First-principles data

Calculations on Co3Ag3Cu3In2Pd (#156) with MACE-MPA-0 (machine-learned potential) yield a shear modulus (VRH average) of 28.11 GPa, a Young's modulus E in the Hill approximation of 76.52 GPa, an elastic stiffness constant C11 of 134.4 GPa, an elastic stiffness constant C12 of 76.33 GPa, an elastic stiffness constant C13 of 63.44 GPa and an elastic stiffness constant C33 of 150.2 GPa.
With GGA-PBEsol, we obtain for the HfW (100) surface (#65) (slab thickness = 10.0 Å) (remark: doubtful: it includes the strain energy of another functional's geometry) a surface energy γ of 2.50 J/m2.
With GGA-PBE, we obtain for a neutral O interstitial in Mg2SiGeO6 (Cm) (30-atom cell) a largest displacement of a host atom of 0.751 Å.
Calculations on the TiGeO4 (001) surface (#14) (slab thickness = 7.4 Å) with GGA-PBEsol yield a surface energy γ of 1.27 J/m2.